DFT results

* Hf(NH3)Cl3* → HfCl3* + NH3* on Hf/N-terminated HfN(100): optB88-vdW//rev-vdW-DF2 (remark: the same calculation in rev-vdW-DF2 missed its lab check) activation barrier relative to the adsorbed reactant 0.54 eV
* indium nitride (InN), silicon substituting for indium, +1 charge state, 1 × 10²⁰ defects per cm³, excluding scattering by free carriers, isotropic average: PBEsol (partly with r2SCAN force constants) + T-matrix and Boltzmann transport (remark: the same calculation in r2SCAN missed its lab check on dopants that give free carriers; the host's gap nearly or wholly closes in this functional) LTC at 300 K with the defect modelled solely by its mass difference ΔM 69.1 W/m·K
* AlN, layered hexagonal, buckling suppressed by constraint, Fe dopant on 16.7% of cation sites, 0 GPa, Al40Fe8N48 quasirandom supercell, single configuration: PBEsol (remark: not checked against measurements; an electronic state is unsure; a structure wasn't relaxed in its final electronic state) energy relative to the wurtzite phase 109.0 meV per formula unit
* CuInP2Se6 monolayer isostructural with monolayer CuInP2S6, +2% equibiaxial strain, geometry optimization from a polar initial guess, dipole moment upward: LDA (remark: not checked against measurements) a 6.429 Å, thickness from atomic positions (z_max − z_min) 3.42 Å, out-of-plane dipole moment per unit area P_2D (positive upward) 2.73 pC/m, V(top vacuum) − V(bottom vacuum) 0.308 V, average in-plane 2D stress (tensile positive) 1.64 N/m